| formula | system | theory | remark | result |
|---|---|---|---|---|
| OH on H-terminated Si₀.₅Ge₀.₅(100)-(2×1), with one H per dimer atom | undissociated, 0.82 molecules/nm² | HSE06-D3//r2SCAN+rVV10 | not checked against measurements; one random arrangement of the alloy; a bond of the surface opens | E_ads (negative for stable adsorption) -2.69 eV |
| H2S adsorbed on bare Pd(111) | coverage 0.95 per nm², intact | RPA@PBEsol//r2SCAN+rVV10 | this method missed its lab check | E_ads (negative for stable adsorption) -0.80 eV |
| amorphous HfO₂ bearing 6.7 OH per nm², with adsorbed SF₄ | undissociated, 0.84 molecules/nm² | HSE06-D3//r2SCAN+rVV10 | not checked against measurements; one small patch, and a learned potential made the glass | E_ads (negative for stable adsorption) -0.79 eV |
| HCl on an initially clean TiO₂(101) surface, anatase polymorph | undissociated, 0.86 molecules/nm² | RPA+rSE@PBEsol//r2SCAN+rVV10 | not checked against measurements | E_ads (negative for stable adsorption) -0.65 eV |
| H₂ adsorbed on the (111) face of iridium with an existing adlayer of 2.5 EtCp/nm² | slab area 1.61 × 10⁻¹⁴ cm² per cell | rev-vdW-DF2 | this method missed its lab check on clean surfaces; it may split as it lands | adsorption energy (negative values indicate binding) -0.08 eV |
| WOI₃ on the (110) surface of tungsten | - | r2SCAN+rVV10//rev-vdW-DF2 | the same calculation in rev-vdW-DF2 missed its lab check; some starts fell apart, so it may be short-lived | adsorption energy (negative values indicate binding) -6.83 eV; ΔE_form (ref. W(s), HI(g), H₂O(g), H₂(g)) -7.26 eV |
| HfCl₄(ads) on freestanding ML-MoS₂ | undissociated, 0.72 molecules/nm² | HSE06-D3//r2SCAN+rVV10 | not checked against measurements | E_ads (negative for stable adsorption) -0.76 eV |
| HfCl₄ on clean Si(111)-(2×2) with adatoms and rest atoms | undissociated, 0.65 molecules/nm² | RPA@PBEsol//r2SCAN+rVV10 | not checked against measurements; partly dissociated, with a bond stretched by over 18%; at best metastable, as a reacted form is lower in r2SCAN+rVV10 | E_ads (negative for stable adsorption) -1.15 eV |
| RuO4 adsorbed on bare monoclinic WO3(001) | coverage 0.92 per nm², intact | RPBE-D3//r2SCAN+rVV10 | not checked against measurements | E_ads (negative for stable adsorption) -0.66 eV |
| adsorbed H₂O on 4H-SiC(0001):OH with every surface Si site bearing one OH | undissociated, 1.02 molecules/nm² | r2SCAN+rVV10 | not checked against measurements; an idealized termination | E_ads (negative for stable adsorption) -0.48 eV |
| COS adsorbed on fluorinated α-Al2O3(0001), with 15.3 bridging F per nm² | coverage 0.73 per nm², intact | rev-vdW-DF2//r2SCAN+rVV10 | not checked against measurements | E_ads (negative for stable adsorption) -0.17 eV |
| NMe3 adsorbed on dried amorphous SiO2, with strained, exposed Si and 1.4 free OH per nm² | undissociated, 0.69 molecules/nm² | RPBE-D3//r2SCAN+rVV10 | the same calculation in r2SCAN+rVV10 missed its lab check; one small patch, and a learned potential made the glass; the surface is metastable, as it has a lower form | E_ads (negative for stable adsorption) -1.62 eV |
| HBr adsorbate on Mo₅Si₃(110), Si-terminated | - | optB88-vdW//rev-vdW-DF2 | the same calculation in rev-vdW-DF2 missed its lab check | adsorption energy (negative values indicate binding) -0.34 eV |
| SiCl3OC(CH3)(CHC(CH3)(O)) adsorbed on Si-terminated IrSi(011) (axes b < a < c) | - | RPBE//rev-vdW-DF2 | the same calculation in rev-vdW-DF2 missed its lab check; a lower, chelated state may have been missed | adsorption energy (negative values indicate binding) -0.47 eV; formation energy with respect to gaseous CH₄, H₂O, SiH₄, HCl and H₂ 3.58 eV |
| PH₃ on the (111) surface of rhodium | - | r2SCAN+rVV10//rev-vdW-DF2 | the same calculation in rev-vdW-DF2 missed its lab check; the slab's lower magnetic state isn't used | adsorption energy (negative values indicate binding) -1.96 eV |
| Ni(EtCp)2 adsorbed on Si-terminated NiSi2(111) | - | optB88-vdW//rev-vdW-DF2 | the same calculation in rev-vdW-DF2 missed its lab check | adsorption energy (negative values indicate binding) -1.65 eV; formation energy relative to Ni(s), CH₄(g) and H₂(g) 13.41 eV |